Calculated properties

triclinic PbHgZn2Te2Se2 (P1, no. 1) by hybrid DFT (HSE06) -> calculated band gap 1.3 eV
tetragonal U2Ni2In (P4/mbm, no. 127) by DFT-PBEsol -> calculated band gap 0.0 eV
monoclinic PbCd2ZnSe4 (Pm, no. 6) by hybrid DFT (HSE06) -> calculated band gap 1.2 eV
TiNi2Ga (P4/mmm), on the lattice of TiNi2Al by PBEsol+DMFT -> calculated band gap 0.0 eV
monoclinic BaSrTiS4 (P2_1/m, no. 11) by DFT (r2SCAN) -> calculated band gap 2.5 eV
C14H6Br2O2 (P-1), at 6 GPa by HSE06+D3(BJ) -> calculated band gap 1.8 eV
rhombohedral Sn3Mg2SeTe4 (R3m, no. 160) by DFT (r2SCAN) -> calculated band gap 0.0 eV
cubic CdS (F-43m, no. 216) by hybrid DFT (HSE06) -> calculated band gap 2.2 eV; vs lab value: band gap 2.42 eV (sphalerite, 298 K)
Nb3TeBr7 (P3m1), on the lattice of Nb3TeI7 by r²SCAN+rVV10 -> calculated band gap 0.9 eV
orthorhombic YSe5 (Cmcm, no. 63) by HSE06+D3(BJ) -> calculated band gap 0.0 eV
orthorhombic CoNiAl3 (Imm2, no. 44) by DFT-PBEsol -> calculated band gap 0.0 eV
triclinic C10H3Br2Cl2IN2 (P1, no. 1) by HISS -> calculated band gap 4.5 eV
monoclinic MgCdSe2 (Cm, no. 8) by hybrid DFT (HSE06) -> calculated band gap 2.5 eV
monoclinic CaGa4O7 (C2/c, no. 15), +3% shear, axes [100] and [010] by hybrid DFT (HSE06) (remark: doubtful: the cell may not be fully relaxed) -> calculated band gap 4.4 eV
tetragonal AgCu (P4/mmm, no. 123), -1% strain applied along the [100] axis by MN12-SX -> calculated band gap 0.0 eV
triclinic GaBrI2 (P-1, no. 2), at 4 GPa by GLLB-SC -> calculated band gap 2.5 eV
monoclinic Ca2ScFe3O8 (Cm, no. 8), in the unit cell of Ca2ScIn3O8 by hybrid DFT (HSE06) -> calculated band gap 2.4 eV
orthorhombic RuCo2NiPtAl5 (Amm2, no. 38) by PBEsol+DMFT -> calculated band gap 0.0 eV
trigonal K2AgF3 (P-3m1, no. 164) by WC -> calculated band gap 2.1 eV
hexagonal AuRhO2 (P6_3/mmc, no. 194) by DFT (LDA) -> calculated band gap 0.4 eV
tetragonal FeZn (P4/mmm, no. 123) by vdW-DF-cx -> calculated band gap 0.0 eV
GdNiO2 (P4/mmm) by DFT-PBEsol -> calculated band gap 0.0 eV
monoclinic Al3SiCP2N (Pm, no. 6), Pm site ordering, fraction of unlike pairs = 62% by revM06 -> calculated band gap 2.7 eV
tetragonal W5Ta (P4/mmm, no. 123), (001) plane strained biaxially by +2% by SG4 -> calculated band gap 0.0 eV